Cs2K2ZnAs2 [R-3m] by r²SCAN -> average electron effective mass 0.28 m_0
AgInSnTe2Se2 [P1] by SCAN+rVV10 -> average electron effective mass 0.10 m_0
ScAsO4 [Pbcn] by HISS -> average electron effective mass 1.89 m_0
BaY2S2Se2 [Cccm] by PBEsol -> average electron effective mass 0.62 m_0
SrPbS2O8 [P-3m1] by LMBJ (remark: doubtful) -> average electron effective mass 2.24 m_0
LiHgSeI [R3m] by HSE06 -> average electron effective mass 0.09 m_0
BaSnSb2O8 [P-3m1] by TASK -> average electron effective mass 0.42 m_0
Na4BaAs2 [R-3m] by r²SCAN -> average electron effective mass 0.13 m_0
CaPtH4 [Immm] by MS2 -> average electron effective mass 0.25 m_0
NaCa2CsCl6 [R3] by SCAN -> average electron effective mass 0.45 m_0
Y2Sc2InN5 [R3m] by PBEsol -> average electron effective mass 0.33 m_0
Hf2ThO3I6 [Cm] by rVV10 -> average electron effective mass 0.52 m_0
LaAuS2 [C2/m] by LDA -> average electron effective mass 0.37 m_0
KNaOsO4 [I-4] by PBEsol -> average electron effective mass 2.66 m_0
SiGeS4 [I41/a] by GLLB-SC -> average electron effective mass 0.40 m_0
ScIn4N5 [I-4m2] by MS-PBEl (remark: doubtful: the gap is so narrow that the bands may be inverted) -> average electron effective mass 0.07 m_0